According to SCAN+rVV10, ZrAgAl2 in P4/mmm has a computed bandgap energy of 0.00 eV.
At the PET-MAD-S 1.6 (machine-learned potential) level, Hf2InS in R3m shows a C44 of 74.44 GPa, a ν (Hill average) of 0.327, a longitudinal acoustic velocity (polycrystalline average) of 4.188 km/s, a transverse sound velocity vt of the polycrystalline aggregate of 2.123 km/s and a Debye temperature (elastic) of 262.1 K.
According to PET-OMat-S (machine-learned potential), HfTiMoCu in P4mm has a GH of 39.16 GPa, a VRH-averaged elastic modulus E of 107.1 GPa, a C11 of 202.8 GPa, a C12 of 118.4 GPa, a C13 of 96.99 GPa and a C33 of 186.8 GPa.
At the HSE06 level, MgTiAgIn in P4mm shows a lowest optical phonon frequency at Γ (imaginary shown as negative) of 82.56 cm^-1.
According to MACE-MPA-0 (machine-learned potential), Li2NaInCl6 in R3 has a C44 of 8.98 GPa, a ν (Hill average) of 0.283, a longitudinal acoustic velocity (polycrystalline average) of 3.707 km/s, a transverse sound velocity vt of the polycrystalline aggregate of 2.040 km/s and a Debye temperature (elastic) of 238.5 K.
According to PBEsol+DMFT, TiGeO4 in I41/a has a maximum PM-phase persistent d-shell moment of 0.000 μ_B and a max. instantaneous d moment of 1.155 μ_B.
According to MACE-MPA-0 (machine-learned potential), CaAg2GaGe in I4mm has a cell volume per atom of 21.2 Å^3/atom.
At the PET-OMat-S (machine-learned potential) level, RbSbTe2 in R3m shows a lowest optical phonon frequency at Γ (imaginary shown as negative) of 50.85 cm^-1.
According to mBEEF, Ta4WC2N3 in P3m1 has a DOS within ~0.2 eV of EF of 0.254 states/eV per atom.
At the HSE06 level, Ag2MnPbTe4 in I-42m shows a ΔHf of -0.29 eV/atom.
According to r2SCAN+rVV10, Sn2SSeTe2 in Pm has a ΔHf of -0.27 eV/atom.
According to BEEF-vdW, Pb3SnSe4 in R-3m (-3% biaxial strain in the (0001) plane) has a lowest optical phonon frequency at Γ (imaginary shown as negative) of -34.61 cm^-1.
According to HISS, InAl3P3As in Pmm2 (+1.5% biaxial strain in the (001) plane) has a computed bandgap energy of 2.47 eV.
According to PBEsol, ZrTaRu2 in Fm-3m has a DOS within ~0.2 eV of EF of 0.872 states/eV per atom, a ⟨vF⟩ of 3.946 10⁵ m/s, a GH of 53.29 GPa, a VRH-averaged elastic modulus E of 148.6 GPa, a C11 of 280.1 GPa and a C12 of 212.1 GPa.
According to PBEsol, Sr2Bi2O7 in Imma (-1% biaxial strain in the (010) plane) has a cell volume per atom of 14.9 Å^3/atom.
According to rMGGAC, CuAgZnIn in F-43m (remark: doubtful) has a ⟨vF⟩ of 15.59 10⁵ m/s.
At the PBEsol level, BaNiLiGa in R3m shows a C13 of 22.29 GPa, a C33 of 50.78 GPa, a C44 of 8.51 GPa, a ν (Hill average) of 0.349, a longitudinal acoustic velocity (polycrystalline average) of 3.388 km/s and a transverse sound velocity vt of the polycrystalline aggregate of 1.631 km/s.
According to LDA, CaNiSn3 in I4mm has a ΔHf of -0.44 eV/atom.
According to r2SCAN+D3(BJ)-ATM, Na4Ag2Br3Cl3 in Amm2 (remark: doubtful: it includes the strain energy of another functional's geometry) has a ΔHf of -1.57 eV/atom.
According to HSE06, Nb6BiSb in Pm-3 (remark: doubtful: it includes the strain energy of another functional's geometry) has a ΔHf of -0.28 eV/atom.
According to B3PW91, CaMnCr4Se8 in F-43m has a largest on-site spin moment of 4.448 μ_B.
At the r2SCAN level, Sc3Ti3W2Zn4 in I4/mmm shows a total magnetic moment per atom of 0.09 Bohr magnetons per atom.
According to PBEsol, Ti6ZnSi in P-6m2 has a C44 of 64.54 GPa, a ν (Hill average) of 0.314, a longitudinal acoustic velocity (polycrystalline average) of 6.336 km/s, a transverse sound velocity vt of the polycrystalline aggregate of 3.299 km/s and a Debye temperature (elastic) of 442.6 K.
At the HSE06 level, Cu2In2Te3S in C2 shows an electron band mass of 0.10 m_0.